1. amorphous SiO2 with 4.1 OH per nm², (cyclopentadienyl)trimethoxohafnium adsorbed on a full inhibitor layer of bis(dimethylamino)dimethylsilane (bound by SiMe2(NMe2)2 + H* → SiC4H12N* + C2H7N; 2.1 per nm²), 1.45 nm² cell: r2SCAN+rVV10 (remark: one patch of a glass that a learned potential made; the slab has a lower form) shortest distance from the molecule's O to the surface's H 1.66 Å, height of the precursor Hf atom above the topmost heavy atom of the undisturbed layer 0.3 Å, q_Bader of the adsorbed molecule 0.04 e